Calculated properties

Calculations on single V atom on freestanding 1H-phase NbS2 monolayer with two S vacancies on opposite faces at nearest sites (in its most strongly bound position) with rev-vdW-DF2 (remark: a lower state that displaces an atom of the sheet isn't counted; a site away from the opening is lower) yield an absolute out-of-plane displacement from the sheet mid-plane of 0.29 Å, a Bader charge on the V atom of 1.06 e, a m_Hirshfeld(V) of 0.00 μB, a total magnetic moment of 0 μB, a shortest V–S distance d_min of 2.26 Å and a shortest V–Nb distance d_min of 2.35 Å.